First-principles data

Calculations on a V_N carrying 2 extra H atoms near the Al$_2$O$_3$/Al$_{0.25}$Ga$_{0.75}$N(0001) heterointerface (1.5 Å into the Al$_{0.25}$Ga$_{0.75}$N from its (0001) gallium-face interface with Al$_2$O$_3$ (interface 1)) with r²SCAN (remark: one site in one model; the defect moves or rebonds away from this site; includes a wider rearrangement of the stack; an unsure charge correction; its depth differs with its charge; not checked against measurements) yield an energy released on binding 2 free H atoms at constant charge +2 of 3.58 eV.
With HSE06, we obtain for a V_N carrying 2 extra H atoms near the Si$_3$N$_4$ interface with the polar faces of GaN (interface 1 between GaN (Ga face, (0001)) and amorphous Si$_3$N$_4$, 5.1 Å into the Si$_3$N$_4$) (remark: one site in one model; includes a wider rearrangement of the stack; the passivant doesn't stay bonded at the defect; not checked against measurements) an energy released on binding 2 free H atoms at constant charge +1 of 5.35 eV, an E$_{bind}$ (positive = bound) referenced to 2 H atoms in vacuum, E$_F$ = (E$_{VBM}$ + E$_{CBM}$)/2 of GaN of 5.61 eV and a binding energy relative to 2 free H atoms (positive if bound), Fermi level at the CBM of GaN of 4.49 eV.
With HSE06, we obtain for a Si vacancy with added 2 H near the interface of HfO$_2$ on Si(001) (distance from interface 1 3.1 Å, within Si, upper (001) face adjoining HfO$_2$) (remark: one site in one model; includes a wider rearrangement of the stack; not checked against measurements) an energy released on binding 2 free H atoms at constant charge 0 of 5.80 eV.
With r²SCAN, we obtain for an O vacancy with added 2 H near the interface of Al2O3 on GaN(0001) (1.1 Å into the amorphous Al2O3 from interface 1, the Ga face, (0001), of GaN against Al2O3) (remark: one site in one model; includes a wider rearrangement of the stack; a lower structure may be missing; not checked against measurements) an energy released on binding 2 free H atoms at constant charge +2 of 5.11 eV and an E$_{bind}$ (positive = bound) referenced to 2 H atoms in vacuum, E$_F$ = (E$_{VBM}$ + E$_{CBM}$)/2 of GaN of 5.11 eV.
Calculations on an O vacancy with added 2 H near the interface of SiO2 on Si(001) (model 2) (5.2 Å into the amorphous SiO2 from interface 1) with HISS (remark: one site in one model; not checked against measurements) yield an energy released on binding 2 free H atoms at constant charge 0 of 6.16 eV, a binding energy relative to 2 free H atoms (positive if bound), Fermi level at the VBM of Si of 6.16 eV, an E$_b$ relative to 2 isolated H atoms (E$_b$ > 0 if bound), E$_F$ at midgap of Si of 6.16 eV and an energy to remove 2 H atoms to the free-atom limit, Fermi level at the bottom of the Si conduction band of 6.16 eV.
With r²SCAN, we obtain for an O vacancy with added 2 H near the interface of SiO2 on Si0.5Ge0.5(001) strained to Si (at a depth of 0.3 Å in the Si$_{0.5}$Ge$_{0.5}$ from interface 1) (remark: one site in one model; not checked against measurements) an energy released on binding 2 free H atoms at constant charge 0 of 5.14 eV, a binding energy relative to 2 free H atoms (positive if bound), Fermi level at the VBM of Si$_{0.5}$Ge$_{0.5}$ of 5.14 eV, an E$_{bind}$ (positive = bound) referenced to 2 H atoms in vacuum, E$_F$ = (E$_{VBM}$ + E$_{CBM}$)/2 of Si$_{0.5}$Ge$_{0.5}$ of 5.14 eV and a binding energy relative to 2 free H atoms (positive if bound), Fermi level at the CBM of Si$_{0.5}$Ge$_{0.5}$ of 5.14 eV.
With HISS, we obtain for V_O–2H complex near the interface of a-HfO$_2$ on a-SiO$_2$ (1.2 Å into the a-HfO$_2$ from interface 1) (remark: one site in one model; a nearby site is lower; a lower state of another sort isn't counted; not checked against measurements) an energy released on binding 2 free H atoms at constant charge +1 of 4.27 eV.
Calculations on an ordinary As-As bond with 2 additional hydrogen atoms close to the interface between an Al$_2$O$_3$ overlayer and As-terminated In$_{0.5}$Ga$_{0.5}$As(001) (in In$_{0.5}$Ga$_{0.5}$As, 1.2 Å from the lower As-terminated In$_{0.5}$Ga$_{0.5}$As(001)/Al$_2$O$_3$ interface (no. 2)) with r²SCAN (remark: one site in one model; includes a wider rearrangement of the stack; not checked against measurements) yield an energy released on binding 2 free H atoms at constant charge +1 of 4.90 eV.
With HSE06, we obtain for a regular Ge-Ge bond with added 2 H near the interface of nitrided GeO$_2$ on Ge(001) (distance from interface 2 into the Ge: 1.1 Å) (remark: one site in one model; not checked against measurements) an energy released on binding 2 free H atoms at constant charge 0 of 3.95 eV, an E$_b$ relative to 2 isolated H atoms (E$_b$ > 0 if bound), E$_F$ at midgap of Ge of 3.95 eV and an energy to remove 2 H atoms to the free-atom limit, Fermi level at the bottom of the Ge conduction band of 3.95 eV.